Crystal & Theory & Remark & log₁₀ of the second-order rate constant (cm³ molecule⁻¹ s⁻¹) in the infinite-pressure limit at 100 °C & log₁₀ of the second-order rate constant (cm³ molecule⁻¹ s⁻¹) in the infinite-pressure limit at 200 °C & log₁₀ of the second-order rate constant (cm³ molecule⁻¹ s⁻¹) in the infinite-pressure limit at 300 °C & log₁₀ of the second-order rate constant (cm³ molecule⁻¹ s⁻¹) in the infinite-pressure limit at 400 °C \\
\hline
metathesis reaction InF₃ + SiH(CH₃)₃ → InHF₂ + SiF(CH₃)₃ in the gas phase & transition-state theory with Eckart tunneling on PW6B95-D3(BJ)//ωB97X-D3(BJ) & not checked against measurements; overstated, as the saddle lies below the reactants & -10.6 & -11.4 & -11.9 & -12.2 \\
metathesis reaction MoO₂F₂ + SiCl₄ → MoO₂ClF + SiCl₃F in the gas phase & transition-state theory with Eckart tunneling on r²SCAN-D4//ωB97X-D3(BJ) & not checked against measurements & -23.8 & -21.9 & -20.7 & -19.8 \\
metathesis reaction GaH₂(C₂H₅) + SiH₄ → GaH₃ + SiH₃CH₂CH₃ in the gas phase & transition-state theory with Eckart tunneling on PBE0-D3(BJ)//ωB97X-D3(BJ) & not checked against measurements & -27.9 & -24.9 & -22.9 & -21.4 \\
metathesis reaction IrCl(CO)₃ + Al(C₂H₅)₃ → Ir(C₂H₅)(CO)₃ + Al(C₂H₅)₂Cl in the gas phase & transition-state theory with Eckart tunneling on ωB97M-V//ωB97X-D3(BJ) & not checked against measurements; overstated, as the saddle lies below the reactants & -11.3 & -12.5 & -13.2 & -13.6 \\